Calculated properties

BaRhIn in C2/m was studied in r²SCAN, where its bulk modulus equals 36 GPa.
La4O3N in Cmmm was studied in r²SCAN, where its bulk modulus equals 133 GPa.
Within r²SCAN, Sr4Sn5Si2 in P2/m is found to have a bulk modulus of 40 GPa.
M'-YTaO4 in P2/c was studied in r²SCAN, where its bulk modulus equals 156 GPa.
Within r²SCAN, YRh6As4 in P-6m2 is found to have a bulk modulus of 194 GPa.
Sr8In2Ge in C2/m was studied in r²SCAN, where its bulk modulus equals 21 GPa.
Within r²SCAN, Ti3Ta2Nb3 in Immm is found to have a bulk modulus of 131 GPa.
Within r²SCAN, Sc4SbPTe2 in P2/m is found to have a bulk modulus of 74 GPa.
Within r²SCAN, Na5Gd4Si4O16F in I-4 is found to have a bulk modulus of 111 GPa.
CaVTeO6 in P-31c was studied in r²SCAN, where its bulk modulus equals 111 GPa.
La3ScTe4 in Cmmm was studied in r²SCAN+rVV10, where its bulk modulus equals 62 GPa.
Within r²SCAN, Sc4PtCu2Zn in R-3m is found to have a bulk modulus of 103 GPa.
RhPSe in Pca21 was studied in r²SCAN, where its bulk modulus equals 155 GPa.
Within r²SCAN, ErMn6Sn6 in P6/mmm is found to have a bulk modulus of 65 GPa.
Zn3FeCr8S16 in R3m was studied in r²SCAN, where its bulk modulus equals 94 GPa.
Within r²SCAN, Sr2Mn3As2O2 in I4/mmm is found to have a bulk modulus of 70 GPa.